Simulation summary

Within r2SCAN, an O atom (bonded to 1 In, 1 Ga and 2 Zn at 1.92 to 2.19 Å) in amorphous 1:2:1 indium-gallium-zinc oxide (quenched sample no. 6, free of defects) (remark: such values missed their lab check; a learned potential made the glass) is found to have a C_Q (e²qQ/h) of ¹⁷O of -1.90 MHz and an EFG asymmetry parameter η of 0.65.
A Ga atom (bonded to 5 O at 1.88 to 2.02 Å) in amorphous 2:1:2 indium-gallium-zinc oxide (quenched sample no. 6, free of defects) was studied in r2SCAN (remark: such values missed their lab check; a learned potential made the glass), where its ⁷¹Ga quadrupole coupling C_Q (eQV_zz/h) equals 27.5 MHz and its EFG asymmetry parameter η equals 0.30.
The band of the Si-N stretch of NH2 bonded to Hf and Si (3 modes per cell) at the reacting site after the step N-H* + HfI4 → N-HfI3* + HI on β-Si3N4(0001) (NH2: 6.0 nm⁻², NH: 6.0 nm⁻²) (cell area 1.5 nm²) was studied in r2SCAN+rVV10 (remark: such values missed their lab check in r2SCAN+rVV10; the product may have lower forms), where its intensity-weighted mean harmonic frequency equals 815 cm⁻¹ and its harmonic band position after H → D exchange equals 791 cm⁻¹.
Within DLPNO-CCSD(T)/CBS//B3LYP-D4 plus ωB97M-V/SMD solvation, the aqueous reaction HCl + Ga(OH)2(OGaCl2(H2O))(H2O) → GaCl3(H2O) + Ga(OH)3(H2O) (undissociated molecules at 1 mol/L in pure water, no explicit solvent) (remark: checked against only a few measurements) is found to have a Gibbs free energy of reaction at 25 °C of -20.5 kJ/mol.
Ti silicate Ti-O scission by OH⁻ (Ti(OH)3-OSi(OH)3 cluster, aqueous phase) (hydrolysis reaction, 3 additional explicit waters, etchant concentration 1 mol/L) was studied in ωB97M-V/SMD//B3LYP-D4 (remark: this method missed its lab check; the vibrations don't confirm a saddle; the metal has fewer neighbors than in many solids, so may react far more easily than its film; the metal may hold too few waters; ωB97M-V's barriers on metals are below measured ones; forms with a further bridge, which can be much lower, were left out), where its activation free energy at 25 °C (largest rise from the reactants or any earlier minimum) equals 35.1 kJ/mol and its per-bond log10 TST rate (rate in s⁻¹) for 1 M etchant at T = 25 °C equals 6.6.
CoCp(CO)2 adsorbed on chlorinated rutile TiO2(110), with 2.6 terminal Cl and 2.6 bridging Cl per nm² (molecularly adsorbed at 0.87 per nm²) was studied in rev-vdW-DF2//r2SCAN+rVV10 (remark: not checked against measurements; depends on the slab's thickness), where its ΔE_ads (negative means binding) equals -0.94 eV.
Within PBEsol, a single Ru adatom on Ta(110) with Mn in a quarter of its top layer (remark: the clean slab's structure differs between functionals; the added element's arrangement is assumed) is found to have a shortest interatomic distance to Mn at the equilibrium adsorption site (lowest in energy) of 2.29 Å, a had at the global-minimum site (zero at the clean surface's outermost atom) of 1.14 Å, a Bader charge at the lowest-energy site of -0.93 e and a magnitude of the adatom's Hirshfeld magnetic moment (spin only) at the lowest-energy site of 0.02 Bohr magnetons.
An O atom (bonded to 3 In and 1 Ga; 2.74 Å from the defect) at interstitial H (charge -1; as H on metal; nearest metals In at 1.7 Å, In at 2.1 Å, In at 2.9 Å, Ga at 3.0 Å and In at 3.6 Å) in amorphous indium gallium oxide with an atomic In:Ga ratio of 3:1 was studied in r2SCAN (remark: not checked against measurements; a learned potential made the glass; usually not the lowest form at this charge; includes a lasting rearrangement of the glass; without the cell's charged background, about 0.2 eV higher per unit of positive charge; with the core hole its sign may differ), where its O 1s binding energy shift without final-state effects, relative to the O average in the defect-free film equals 0.09 eV and its change in the atom's initial-state O 1s binding energy on introducing the defect equals -0.30 eV.
The Hf_In-O_i complex in monoclinic InGaZnO4 (P2/m, No. 10) (cation-ordered model, 6-fold O-coordinated In site, mean neighbour distance 2.19 Å, spin moment 0 μB at charge +1 and 1 μB at charge 0, higher-energy local minimum at charge +1) was studied in HSE06 (remark: one charge is never the lowest (negative U)), where its ΔQ (+1/0) equals 4.23 amu^½ Å and its ΔR_max between charge states +1 and 0 equals 0.32 Å.
Ag_Si in 3C-SiC (3C polytype, charge +1, spin 1, about C3v symmetry, nucleus: Si with 4 C at 1.85 to 1.88 Å, 1.85 Å from the atom with the most spin, mean of 6 alike) was studied in r2SCAN on HSE06 geometries (remark: the isotropic part lacks core polarization), where its A_iso(²⁹Si) equals 8.20 MHz and its ²⁹Si dipolar hyperfine coupling T (A∥ = a_iso + 2T) equals -0.36 MHz.
Within r2SCAN+rVV10, the reaction Si-N + HCl → Si-Cl + H-N of one molecule with one Si-N bond in amorphous Hf2Si2O5N2 (at one 1.7 Å bond picked for a low transition state, with the attacked Si bonded to 3 O and 1 N, and the leaving N to 2 Si and 2 Hf at angles of 88°, 121° and 142° to the bond) (remark: barely checked against measurements; a learned potential made the glass; probably about 0.2 eV too low, to judge by coupled cluster on molecules; the search is unsure in glasses with a metal; the highest of 2 saddles; the attacked bond doesn't fully break) is found to have a transition-state energy relative to the gas-phase molecule and pristine glass of 0.76 eV.
CH2C(CH)CH2* → CH2C(C)CH2* + H* on Al/Cu-terminated η2-CuAl(001) (axes b < c < a) was studied in harmonic transition-state theory on optB88-vdW//rev-vdW-DF2 (remark: the same calculation in rev-vdW-DF2 missed its lab check on barriers), where its log10 of the forward rate coefficient in s⁻¹ at 200 °C equals -1.7, its log10 of the forward rate coefficient in s⁻¹ at 300 °C equals 1.0, its log10 of the forward rate coefficient in s⁻¹ at 400 °C equals 2.8 and its lg(k_rev/s⁻¹) at 300 °C, site-normalised, unit coverages equals 4.9.